First-principles data

Within optB88-vdW, an antimony-on-selenium substitution (SbSe) (site 4 of 4) in Pb$_{7}$MgSe$_{8}$ (No. 12) (12.5% Sb) is found to have a theoretical largest gap near E$_{F}$ of 0.229 eV and a theoretical HOMO-LUMO gap of 0.000 eV.

Within r2SCAN+SOC, a (10$\bar{1}$0)-oriented AlAuNiZr surface (No. 164) (3.7 Å film) is found to have an electronic density of states near the Fermi level (within about 0.2 eV) of 0.703 states/eV per atom.

Cr$_{5}$Re (No. 2) was studied in DFT-HSE06, where its theoretical band-gap energy equals 0.00 eV.

Within MACE-MPA-0 (machine-learned potential), an arsenic-on-sulfur substitution (AsS) in TaRb$_{2}$SCl$_{5}$ (No. 107) (1 in 4) is found to have an energy of substitution of 2.27 eV.

a (110)-oriented Cu$_{2}$YMg surface (No. 225) (9.3 Å film) was studied in MGGAC, where its workfunction equals 3.13 eV.

Within DFT-HSE06, the (100) surface of KLi2F3 (I4/mmm) (9.4 Å film) is found to have an IP of 8.51 eV.

AuCu$_{3}$ScCa$_{3}$ (No. 139) was studied in SevenNet-0 (machine-learned potential), where its formation energy per atom equals -0.29 eV per atom.

ScSrAs (No. 129) was studied in PET-OMat-S (machine-learned potential), where its formation energy per atom equals -0.88 eV per atom.

a (100)-oriented Ni$_{5}$Ir$_{4}$ surface (No. 139) (7.8 Å film) was studied in DFT-r2SCAN, where its mean NN distance equals 2.474 angstrom, its geometric slab thickness excluding atomic radii equals 6.329 angstrom and its shortest interatomic distance d$_{min}$ equals 2.407 angstrom.

A neutral Se vacancy (site 4 of 8) in Cd5Zn3Se8 (P3m1) (48-atom cell, from the pure elements) was studied in DFT-r2SCAN, where its formation energy E$_{f}$ equals 2.82 eV.

The neutral zinc vacancy (VZn) (site 6 of 7) in ordered Hg$_{0.125}$Zn$_{0.875}$S$_{0.75}$Se$_{0.25}$ (No. 156) (48-atom cell, from the pure elements) was studied in mBEEF (remark: doubtful: it includes the strain energy of another functional's geometry), where its formation energy E$_{f}$ equals 3.75 eV.

ordered K$_{0.25}$Na$_{0.75}$HS (No. 1) was studied in DFT-r2SCAN (remark: doubtful: it includes the strain energy of another functional's geometry), where its E$_{mix}$ (ref. KHS and NaHS, both Pmc21) equals 5.107 meV atom⁻¹.

InSiTe$_{3}$ (No. 162) was studied in DD-PBE0, where its theoretical largest gap near E$_{F}$ equals 0.862 eV and its theoretical HOMO-LUMO gap equals 0.862 eV.

Within MACE-MPA-0 (machine-learned potential), a neutral W-on-Se antisite (next to 2 Mo and 1 V) in WMo2VSe8 (Pmm2) (24-atom cell, from the pure elements) (remark: doubtful: it includes the strain energy of another functional's geometry) is found to have a formation energy E$_{f}$ of 4.17 eV.

Sn substituting for Ge in Sc5Ge3 (P63/mcm) (1 in 12) was studied in r2SCAN+D3(BJ), where its electronic density of states near the Fermi level (within about 0.4 eV) equals 0.573 states/eV per atom.

Within r2SCAN+rVV10, a (11$\bar{2}$0)-oriented θ-TaN surface (5.9 Å film) is found to have a workfunction of 4.62 eV. Measurements on TaN (phase not stated) find a work function of 4.3 eV (film, approximate, gate metal).